Formula, System, Functional, Remark, Result
"Pca2₁ Hf₀.₂₅Zr₀.₇₅O₂ with 12.5% Sc on cation sites, compensated by vacancies on 3.12% of O sites", "fully relaxed, single Zr₂₁Hf₇Sc₄O₆₂ SQS", HSE06 on r2SCAN+rVV10 geometries, not checked against measurements, calculated energy band gap (counting any defect levels) 5.21 eV
polar orthorhombic (Pca21) ZrO₂ with La on 6.25% of the cation sites and Nb on 6.25% of the cation sites, "(001) film, +2% biaxial strain, Zr₂₈La₂Nb₂O₆₄ SQS cell, homogeneous polarization switching via Pbcm with O crossing the cation planes", HSE06 on r2SCAN+rVV10 geometries, -, calculated energy band gap (at the transition state) 4.41 eV
Na-In co-doped wurtzite ZnO with 8.33% Na and 8.33% In on the cation sites, "stress-free, single Zn₄₀Na₄In₄O₄₈ special quasirandom structure, lowest-barrier path found without constraints for polarization reversal in 48 formula units", HSE06 on r2SCAN+rVV10 geometries, -, calculated energy band gap (at the transition state) 2.15 eV
rutile TiO₂ with 3 Ti replaced by V and 1 by Li in a supercell of 16 formula units, "minimum-energy configuration among those examined, symmetry P1, at zero applied stress", HSE06 on r2SCAN+rVV10 geometries, not checked against measurements, calculated energy band gap 2.85 eV
antipolar orthorhombic (Pbca) HfO2 with Ce on 6.25% of the cation sites, "clamped to the polar phase's (001) plane at +1% biaxial strain, in its own lowest orientation, one quasi-random Hf30Ce2O64 cell", LDA, not checked against measurements, calculated energy band gap (counting any defect levels) 2.28 eV
"Sr-Zr co-doped h-BN-like AlN (12.5% Sr, 12.5% Zr of cation sites), constrained to be planar", "fully relaxed, single Al₃₆Sr₆Zr₆N₄₈ SQS", HSE06 on r2SCAN+rVV10 geometries, this method missed its lab check, calculated energy band gap (counting any defect levels) 2.88 eV
"Mg-Hf co-doped h-BN-like AlN (8.33% Mg, 8.33% Hf of cation sites), constrained to be planar", "epitaxially strained to the (0001) plane of the wurtzite phase at +1% biaxial strain, single Al₄₀Mg₄Hf₄N₄₈ SQS", HSE06 on r2SCAN+rVV10 geometries, this method missed its lab check, calculated energy band gap (counting any defect levels) 3.09 eV
a bilayer of HfSSe (Se-Hf-S from the bottom) on HfS2 in AbC AcB stacking, "sites lettered from the bottom, anions in capitals, strained to a common lattice", rev-vdW-DF2, not checked against measurements, calculated energy band gap 0.58 eV